First-principles data

According to DFT (r2SCAN), HgZnSe2 [P-4m2] (Pm order with 67% unlike pairs) has a volume of 26.0 Å³/atom. At the HSE06+D3 level, C2H4N2O2 [P21/c, no. 14] (at 3 GPa) shows a longest distance from H to its first shell of neighbours of 1.090 Å and a change in volume of -10.93 %. According to hybrid DFT (HSE06), HfInNaF6 [P312, no. 149] has a volume of 19.1 Å³/atom. According to ωB97X, B7Bi3As2Sb2 [R3m, no. 160] (remark: doubtful: the k-mesh, or the interpolation on it, may be too coarse) has a calculated band gap of 9.15 eV. According to DFT (LDA), NbTiHfGe [P4mm, no. 99] has a volume of 16.7 Å³/atom. According to SevenNet-l3i5+D3(BJ) (machine-learned potential), PbZn4GeO8 [C2/m, no. 12] has a bulk modulus of 144 GPa. According to DFT (r2SCAN), Fe13Ge3 [Pm-3m, no. 221] (-3% uniaxial strain along [111]) has a net magnetic moment of 1.91 μB/atom. According to OFR2, Zn5Co4Fe [P4/mmm, no. 123] has a density of states within about 0.2 eV of the Fermi level of 0.903 states/eV per atom, a spin polarisation near the Fermi level of -70.36 % and a largest spin moment on one atom of 2.436 μB.